Simulation summary

formula; symmetry; system; functional; remark; result
tetragonal InGaAsP; #115; uniaxially strained by +0.75% along [001]; r²SCAN; -; "energy relative to the unstrained cell 0.318 meV/atom; uniaxial stress, positive in tension 0.566 GPa"
monoclinic BiInSb2S6; #8; -; r2SCAN+D3(BJ); -; mean electron mass 0.35 electron masses
tetragonal CsRb3Pd2H8; #81; -; HSE06; doubtful: it includes the strain energy of another functional's geometry; energy of mixing from Cs2PdH4 and Rb2PdH4 in the P42/mnm structure 2.668 meV/atom
MgZn3Se4; P-43m; -; r2SCAN+D4; -; calculated band gap 2.13 eV